Calculated properties

According to DFT-r2SCAN, tetragonal Ir2NbAl (P4/mmm, no. 123) has an energy of the highest-frequency phonon mode of 50 meV.
At the DFT-r2SCAN level, orthorhombic Mn5Ge2 (Ibam, no. 72) shows a frequency of the highest phonon mode of 278 cm-1, a mean vibrational frequency of 167 cm-1, a Θ_D from the first moment of the phonon DOS of 321 K, a width of the widest forbidden frequency range between phonon bands of 0 cm-1, a ZPVE of 31.1 meV atom⁻¹ and a constant-volume specific heat capacity at 298 K of 0.392 J g⁻¹ K⁻¹.
At the r2SCAN+rVV10 level, TaCl4F (I-4) (remark: without LO-TO splitting) shows an ω_max(Γ) of 545 cm-1.
At the r2SCAN+U level, rhombohedral Sr4NiO6 (R-3c, no. 167) shows an electronic contribution to the dielectric constant of 4.80, an ionic dielectric constant of 10.4, a refractive index (RI) of 2.19, a double refraction of 0.029, a sub-gap reflectivity R of 0.139 and an electronic contribution to the polarizability of 20.9 Å³ per formula unit.
According to DFT-r2SCAN, LiScP2O7 (P21) has an rms displacement of Li along the a axis at 298 K of 0.132 Å, a root mean square displacement (RMSD) of Li along the crystallographic b axis at 298 K of 0.111 Å, an rms displacement of Li along c at 298 K of 0.127 Å, an rms displacement of Sc along the a axis at 298 K of 0.074 Å, a root mean square displacement (RMSD) of Sc along the crystallographic b axis at 298 K of 0.072 Å and an rms displacement of Sc along c at 298 K of 0.078 Å.
At the HSE06 with spin–orbit coupling level, holes in Na2HgPb (F-43m) shows a thermopower at 900 K for a doping level of 1e+18 cm⁻³ of -65 μV/K, a thermopower at 900 K for a doping level of 1e+19 cm⁻³ of -65 μV/K, a thermopower at 900 K for a doping level of 1e+20 cm⁻³ of -59 μV/K and a thermopower at 900 K for a doping level of 1e+21 cm⁻³ of 29 μV/K.
At the HSE06 with spin–orbit coupling level, rhombohedral YInS2 (R3m, no. 160) shows a Seebeck coefficient at zero doping and 900 K with 1/τ(E) ∝ DOS(E) of 803 μV/K.
According to r2SCAN+rVV10, rhombohedral ytterbium oxychloride (YbOCl) (R-3m, no. 166) has a mean on-site force constant Φ_ii of Yb of 237 N/m, a mean on-site force constant Φ_ii of O of 187 N/m and a mean on-site force constant Φ_ii of Cl of 81 N/m.
At the r2SCAN with spin–orbit coupling level, holes in CaAu2SnSe4 (I222) shows a thermopower at 900 K for a doping level of 1e+18 cm⁻³ of 618 μV/K, a thermopower at 900 K for a doping level of 1e+19 cm⁻³ of 422 μV/K, a thermopower at 900 K for a doping level of 1e+20 cm⁻³ of 229 μV/K and a thermopower at 900 K for a doping level of 1e+21 cm⁻³ of 76 μV/K.
According to HSE06 with spin–orbit coupling, mobile holes (h⁺) in triclinic aluminum orthovanadate (AlVO4) (P-1, no. 2) (remark: The holes are so heavy that they may hop rather than move in bands, which the calculation assumes) has a thermopower at 900 K for a doping level of 1e+18 cm⁻³ of 788 μV/K, a thermopower at 900 K for a doping level of 1e+19 cm⁻³ of 590 μV/K, a thermopower at 900 K for a doping level of 1e+20 cm⁻³ of 392 μV/K and a thermopower at 900 K for a doping level of 1e+21 cm⁻³ of 194 μV/K.
According to r2SCAN+rVV10, orthorhombic CsSmSiS4 (P212121, no. 19) (at 600 kelvin) has a v_median of heat carriers along the axis of largest κ of 1.2 km s⁻¹ and a median lifetime of phonons carrying heat along the best-conducting direction of 3.7 ps.
At the DFT-HSE06 level, orthorhombic BaSi2O2N2 (Pbcn, no. 60) shows an electronic contribution to the dielectric constant of 3.49, a refractive index (RI) of 1.87, a double refraction of 0.051, a sub-gap reflectivity R of 0.092 and an electronic contribution to the polarizability of 10.1 Å³ per formula unit.
At the r2SCAN+U level, monoclinic Sr4ScMoO8 (P2/m, no. 10) shows a magnetic moment of 0.0 μB/atom.
At the DFT-r2SCAN level, CaNb2O6 (Pbcn) shows a phonon free energy F_ph(50 K) of 69 meV atom⁻¹, a phonon free energy F_ph(100 K) of 68 meV atom⁻¹, a phonon free energy F_ph(200 K) of 59 meV atom⁻¹, a phonon free energy F_ph(298 K) of 43 meV atom⁻¹, a phonon free energy F_ph(600 K) of -41 meV atom⁻¹ and a phonon free energy F_ph(1000 K) of -207 meV atom⁻¹.
At the DFT-r2SCAN level, SrZr4Se8 (R-3m) shows a phonon energy at which the cumulative resistivity at 77 K reaches 50% of its total of 7.9 meV.
At the r2SCAN+rVV10 level, monoclinic ZnBeTe2 (Cm, no. 8) shows a constant-volume specific heat capacity at 298 K of 0.272 J g⁻¹ K⁻¹.